* W(110) on WO3(010) (monoclinic tungsten trioxide structure): r²SCAN+rVV10 spacing 1.09 Å
* Be in place of Al or Ga at the interface of AlN on GaN(0001), 2.85×10¹⁴ per cm²: hybrid DFT (HSE06) energy relative to the main interface site (in place of Ga, in the interior of GaN) 0.04 eV, energy relative to the main interface site (in place of Ga, in the third atomic layer of GaN) 0.00 eV, energy relative to the main interface site (in place of Ga, in the first atomic layer of GaN) 0.03 eV, energy relative to the main interface site (in place of Al, in the interior of AlN) 0.03 eV
* V3Ge in contact with 3C-SiC(001): DFT (r2SCAN) interface energy 2.11 J/m²
* chalcopyrite CuInTe2(001)/cubic InAs(100), coincidence cell 2: r²SCAN+rVV10 (remark: not checked against measurements) valence offset (film less substrate) 0.77 eV, conduction offset (film less substrate) 1.03 eV
* P63/mmc LiO(10-10) on P4mm PbTiO3(210): r²SCAN+rVV10 shortest distance across 1.75 Å, interface dipole -2.23 eV
* P63/mmc Ti2GaN(0001) on Pm-3m CsCl(110): r²SCAN+rVV10 shortest distance across 2.52 Å, interface dipole 3.39 eV
* orthorhombic Cu3Ge(001) on a tetragonal Ga2Te5(101) substrate: r²SCAN+rVV10 with HSE06 band edges (remark: this method failed a lab check: a barrier's change between two metals on one substrate) electron barrier 0.64 eV, hole barrier 0.85 eV
* Bi on AlSb(110): DFT (r2SCAN) interface energy 0.63 J/m²
* cubic RuAl(100) on a cubic CdTe(100) substrate: r²SCAN+rVV10 with HSE06 band edges (remark: this method failed a lab check: a barrier's change between two metals on one substrate) electron barrier -0.10 eV, hole barrier 1.39 eV
* BaSi in contact with α-Ga2O3(0001): r²SCAN with HSE06 band edges (remark: this method failed its lab check) electron barrier -0.04 eV, hole barrier 4.67 eV
* Ca0.7Al0.3O1.15/4H-SiC interface: dielectric-dependent PBE0 (remark: a learned potential made the glass) calculated insulator gap 5.695 eV
* Ni2B in contact with AlGaN2(10-10): DFT (r2SCAN) interface energy 1.74 J/m²
* Pt2Ga3 in contact with Si(111): r²SCAN with HSE06 band edges (remark: this method failed its lab check) electron barrier 0.72 eV, hole barrier 0.40 eV
* orthorhombic PdSi(011)/tetragonal Si3Ge(110) [diamond structure (100)] junction: r²SCAN+rVV10 shortest distance across 2.35 Å, interface dipole 0.15 eV
* substitutional In on Ge or Si sites at the Si0.5Ge0.5/Ge(001) interface, 1.55×10¹⁴/cm²: DFT (r2SCAN) (remark: the alloy is an ordered stand-in) segregation energy (from the interior of Ge) 0.02 eV, segregation energy (from the interior of Si0.5Ge0.5) -0.22 eV, partition energy (inside Si0.5Ge0.5 less inside Ge) 0.24 eV
* hexagonal WC(11-20)/α-BiTaO4(010) junction: r²SCAN+rVV10 shortest distance across 1.88 Å, interface dipole 1.75 eV